DFT results

compound  space group  case  theory  remark  result  experimental value
elemental ruthenium  -  (10-10) film, thickness ~9 Å, Pd replacing the outermost Ru atoms  PBE+D2  -  D(E) averaged from about 0.2 eV below to about 0.2 eV above EF 1.283 states/eV per atom  -
WReSe4  Cm  sheet, 1 layer  optB88-vdW  doubtful: it includes the strain energy of another functional's geometry  enthalpy of formation -0.23 eV per atom  -
orthorhombic Na4SeSO8  F222  substitutional nitrogen impurity at the oxygen site (N_{O}) (4-fold site), substitution level 1/16  SevenNet-0+D3(BJ) (machine-learned potential)  -  substitution energy 4.57 eV  -
trigonal In3P2As  P3m1  neutral indium-on-phosphorus antisite (In_{P}) (site 2 of 2), 24 atoms per supercell, pure elements as reference  DFT (PBE)  doubtful: it includes the strain energy of another functional's geometry  formation energy E_f 2.68 eV  -
α-germanium(II) selenide  Pnma  sheet, 2-layer  rev-vdW-DF2  -  mean nearest-neighbor separation 2.553 Å; z_max − z_min of the atomic positions 8.119 Å; mean interlayer spacing ⟨d⟩ 5.547 Å  -
cubic Sn3SiGe4  P-43m  -  PBE+D3(BJ)  doubtful  D(E) averaged from about 0.4 eV below to about 0.4 eV above EF 0.050 states/eV per atom  -
V2CAs  P63/mmc  (11-20) surface, 6.1 Å film  DFT (r2SCAN)  -  electron work function 4.57 eV  -
3R-MoSe2  R3m  sheet, 4 layers  PBE+D3(BJ)  doubtful  E_vac − E_VBM 4.98 eV  -
TiVSi4  Amm2  -  AM05  -  D(E) averaged from about 0.2 eV below to about 0.2 eV above EF 0.507 states/eV per atom  -
hexagonal Pd2SeTe  P-6m2  -  DFT (LDA)  doubtful: it includes the strain energy of another functional's geometry  enthalpy of formation -0.29 eV per atom  -
monoclinic Mo4S7Te  Pm  substitutional iron impurity at the molybdenum site (Fe_{Mo}) (site 1 of 4), x_Fe = 25%  PBE+D3(BJ)  -  length of lattice vector a 5.509 Å; length of lattice vector b 3.144 Å; lattice constant c 12.31 Å; average nearest-neighbor distance at the 6-coordinate dopant site 2.401 Å; ΔV/V (per-atom volumes) -2.075 %  -
rhombohedral ReRu  R-3m  (11-20) surface, film 5.4 angstroms in thickness  DFT (PBEsol)  -  surface energy γ 3.29 J m-2  -
orthorhombic LaSO  Cmce  (110) surface, film 5.4 angstroms in thickness  DFT (PBE)  -  E_vac − E_VBM 4.09 eV  -
cubic HfNF  F-43m  (110) surface, film 12.7 angstroms in thickness  HSE06@PBE  -  calculated band gap 4.32 eV  -
Al2Cu  P-3m1  (0001) surface, 18.7 Å film  DFT (r2SCAN)  -  D(E) averaged from about 0.2 eV below to about 0.2 eV above EF 0.377 states/eV per atom  -
monoclinic GST225  Cm  -  MACE-MPA-0 (machine-learned potential)  -  cell volume per atom 32.5 Å^3/atom  -
AuCu3-type LuGa3  -  (111) surface, film 4.8 angstroms in thickness  DFT (PBEsol)  doubtful  electron work function 3.64 eV  -
strontium digermanide  -  (11-20) film, thickness ~8 Å, Ca replacing the outermost Sr atoms  DFT (PBE)  -  electron work function 3.99 eV  -
orthorhombic germanium(II) sulfide  -  sheet, 3-layer  DFT (LDA)  -  hole eff. mass (directional harmonic avg.) 1.919 m_e  -
BaSrInTaO6  I4/mmm  -  DFT (PBE)  doubtful  average electron effective mass 0.46 m_e  -
MgH2O2  -  sheet  DFT (PBEsol)  -  length of lattice vector a 3.137 Å; z_max − z_min of the atomic positions 3.996 Å  -
trigonal GaAlPSb  P3m1  (11-20) surface, film 6.1 angstroms in thickness  DFT (PBEsol)  -  calculated band gap 0.38 eV  -
tetragonal VTiTaC3  I4mm  (110) surface, film 8.6 angstroms in thickness  PET-OMAD-S (machine-learned potential)  -  surface energy γ 1.60 J m-2  -
3R-WS2  R3m  sheet, 1 layer  rev-vdW-DF2  -  calculated smallest valence-to-conduction band gap at the same k-point 1.885 eV  bulk WS2 (3R, R3m): smallest direct gap 2.06 eV (77 K, A exciton transition energy, exciton binding not added)